At the r²SCAN level, a-Hf₀.₇₁Ta₀.₁₂Al₀.₁Zr₀.₀₇O₂.₀₁ (remark: a learned potential made the glass) shows a static relative permittivity εr of 18.431.

At the r²SCAN level, a-La₀.₉₅Hf₀.₀₅O₁.₅₂₅ (remark: a learned potential made the glass) shows a static relative permittivity εr of 29.281.

According to r²SCAN, a-Ta₀.₇₅Zr₀.₂₅O₂.₃₇₅ (remark: a learned potential made the glass) has a static relative permittivity εr of 20.676.

At the r²SCAN level, a-Ta₀.₈₄Sc₀.₁Mg₀.₀₆O₂.₃₁ (remark: a learned potential made the glass) shows a static relative permittivity εr of 18.032.

According to r²SCAN, amorphous Si65Al23Ba12 oxynitride with 19% N (remark: a learned potential made the glass) has a static relative permittivity εr of 8.128.

According to r²SCAN, a-Si₀.₆₇Al₀.₂₁Ge₀.₁₂O₁.₈₉₅ (remark: a learned potential made the glass) has a static relative permittivity εr of 4.554.

At the r²SCAN level, a-Al₀.₆La₀.₄O₁.₅ (remark: a learned potential made the glass) shows a static relative permittivity εr of 14.081.

According to r²SCAN, a-Si₀.₇₁Ba₀.₂₉O₁.₇₁ (remark: a learned potential made the glass) has a static relative permittivity εr of 7.498.

At the r²SCAN level, a-Ge₄₂Se₅₈ (remark: a learned potential made the glass) shows a static relative permittivity εr of 14.056.

According to r²SCAN, a-Ge₁₈Se₁₀Te₇₂ (remark: a learned potential made the glass) has a static relative permittivity εr of 25.262.

According to r²SCAN, amorphous Hf53Al19Nb17Zr11 oxide (remark: a learned potential made the glass) has a static relative permittivity εr of 18.027.

At the r²SCAN level, a-Sn₀.₇₈Zn₀.₁₇Hf₀.₀₅O₁.₈₃ (remark: a learned potential made the glass) shows a static relative permittivity εr of 15.614.

According to r²SCAN, a-Hf₀.₅₅Y₀.₃₃Mg₀.₁₂O₁.₇₁₅ (remark: a learned potential made the glass) has a static relative permittivity εr of 19.204.

According to r²SCAN, a-In₀.₃₇Sn₀.₃₆Zn₀.₂₇O₁.₅₄₅ (remark: a learned potential made the glass) has a static relative permittivity εr of 14.745.

At the r²SCAN level, amorphous Hf46Al29Ta25 oxide (remark: a learned potential made the glass) shows a static relative permittivity εr of 15.722.

At the r²SCAN level, a-Ge₂₈S₅₂Se₂₀ (remark: a learned potential made the glass) shows a static relative permittivity εr of 6.327.

At the r²SCAN level, a-B₅₆N₄₄ (mass density 2.359 g cm⁻³) (remark: a learned potential made the glass) shows a static relative permittivity εr of 7.603.

At the r²SCAN level, a-Si₀.₇₉La₀.₂₁OxNy (N/(N+O) = 0.54) (remark: a learned potential made the glass) shows a static relative permittivity εr of 10.864.

At the r²SCAN level, a-Sn₀.₅₈Zr₀.₂₆In₀.₁₆O₁.₉₂ (remark: a learned potential made the glass) shows a static relative permittivity εr of 16.557.

At the r²SCAN level, a-In₀.₃₇Zn₀.₃₇Mg₀.₂₆O₁.₁₈₅ (remark: a learned potential made the glass) shows a static relative permittivity εr of 12.861.

At the r²SCAN level, a-Al₀.₆₉Si₀.₃₁O₁.₆₅₅ (remark: a learned potential made the glass) shows a static relative permittivity εr of 7.796.

At the r²SCAN level, a-Si–N–H (49 at.% Si, 22 at.% N and 29 at.% H, mass density 2.211 g cm⁻³) (remark: a learned potential made the glass) shows a static relative permittivity εr of 9.228.

According to r²SCAN, a-Si₀.₅₉Mg₀.₄₁O₁.₅₉ (remark: a learned potential made the glass) has a static relative permittivity εr of 6.326.

According to r²SCAN, a-Si₀.₇Ge₀.₃O₂ (remark: a learned potential made the glass) has a static relative permittivity εr of 4.356.

At the r²SCAN level, a-Al₀.₄B₀.₂₉Si₀.₂₆Zr₀.₀₅O₁.₆₅₅ (remark: a learned potential made the glass) shows a static relative permittivity εr of 5.793.

At the r²SCAN level, a-Ge₅Sb₃₃Te₆₂ (remark: a learned potential made the glass) shows a static relative permittivity εr of 43.918.

According to r²SCAN, amorphous Hf53La47 oxynitride with 49% N (remark: a learned potential made the glass) has a static relative permittivity εr of 26.308.

At the r²SCAN level, amorphous Hf50Al24La17Sr9 oxynitride with 20% N (remark: a learned potential made the glass) shows a static relative permittivity εr of 18.355.

At the r²SCAN level, a-Al₀.₅₇Si₀.₃₃Y₀.₁O₁.₆₆₅ (remark: a learned potential made the glass) shows a static relative permittivity εr of 7.795.

According to r²SCAN, amorphous Hf48Zr31Ta11Al10 oxide (remark: a learned potential made the glass) has a static relative permittivity εr of 18.138.

According to r²SCAN, a-Ge₃₂Si₂₉Te₃₉ (remark: a learned potential made the glass) has a static relative permittivity εr of 17.866.

According to r²SCAN, a-B₀.₅Y₀.₂₈Mg₀.₂₂O₁.₃₉ (remark: a learned potential made the glass) has a static relative permittivity εr of 10.505.